DFT results

formula & symmetry & theory & result \\
\hline
Ca2Mg2Zn & R-3m & r2SCAN & imaginary part of the dielectric constant due to interband transitions at 3 eV 5.3; imaginary part of the dielectric constant due to interband transitions at 5 eV 2.3 \\
SrLaIrO$_6$ & P$\bar{3}$1c & r2SCAN & mean atomic spin moment of iridium including its induced spin density 1.98 Bohr magnetons \\
NbNi$_2$P$_2$ & P$\bar{3}$m1 & r2SCAN & magnitude of the Ni quadrupole coupling constant 6.34 MHz; highest Ni NQR frequency 3.17 MHz; zz component of the P electric-field-gradient tensor in its principal axis system 1.35 ×10²¹ V/m²; EFG asymmetry parameter η at the P site 0.00 \\
Hg$_2$SiF$_5$ & Cm & r²SCAN+rVV10 & average volume per atom 17.3 Å³ per atom \\
BaLaAlS$_4$ & P2$_1$/m & r²SCAN with spin–orbit coupling & r2SCAN E$_g$ w/ SOC 2.14 eV \\
MnRuSn$_4$ & I422 & r2SCAN & average volume per atom 20.0 Å³ per atom \\
CaSc$_3$Ru$_2$ & P4/mmm & r2SCAN & Ca 3d PDOS at E$_F$ (states/eV/Ca atom) 0.66; Sc 3d PDOS at E$_F$ (states/eV/Sc atom) 0.47; Ru 4d PDOS at E$_F$ (states/eV/Ru atom) 0.19 \\
Cr$_2$Ni$_9$Ga & P4/mmm & r2SCAN & average Bader charge of Cr 0.85 e; average Bader charge of Ni -0.24 e; average Bader charge of Ga 0.44 e \\